Computed values

polar orthorhombic Hf₀.₅Zr₀.₅O₂ (space group 29) with cation-site Sc at 6.25% and compensating O vacancies on 1.56% of the O sublattice ((111) film, +1% biaxial strain, Hf₁₅Zr₁₅Sc₂O₆₃ SQS cell, single domain, axis 1 = long axis, axis 3 ∥ P (fluorite reference)) was studied in DFT-PBEsol (remark: not checked against measurements), where its stress-form piezoelectric constant (e33) equals -1.11 C/m², its stress-form piezoelectric constant (e31) equals -1.59 C/m², its stress-form piezoelectric constant (e32) equals -1.49 C/m², its stress-form piezoelectric constant (e15) equals -0.25 C/m² and its stress-form piezoelectric constant (e24) equals 0.73 C/m².
Within RPBE, the Σ3 (112)[11̄0] symmetric tilt CSL boundary in CsCl-type NiAl with Ni substituted by Al (1 antisite/0.80 nm²) (remark: not checked against measurements) is found to have a Rice-Wang Δ(2γ_int) per antisite atom, negative if embrittling, with the antisite atom at its most stable site on either fracture surface of -0.95 eV.
Within harmonic transition-state theory on RPBE//rev-vdW-DF2, the reaction Ru(Me-amd)* → Ru* + Me-amd* on Al-terminated RuAl(100) (Me-amd: N,N'-dimethylacetamidinate) is found to have a log10 of the forward rate constant in s⁻¹ at 200 °C of 5.9, a log10 of the forward rate constant in s⁻¹ at 300 °C of 6.9, a log10 of the forward rate constant in s⁻¹ at 400 °C of 7.6 and a log10(k_rev/s⁻¹) at 300 °C, per site at unit coverages of -3.2.
Within r²SCAN+rVV10//rev-vdW-DF2, the reaction Ru(chd)(CO)3* + O* → Ru(cyclo[CH2CHCHCHCHCH])(CO)3* + OH* on Ru(0001) precovered with 5.0 O per nm² (1.59 nm² cell, chd: 1,3-cyclohexadiene) (remark: the same calculation in rev-vdW-DF2 missed its lab check on clean surfaces' barriers; the clean surface's cell may differ in width) is found to have a transition-state energy relative to that on the clean surface, both referenced to the gas phase of 1.19 eV.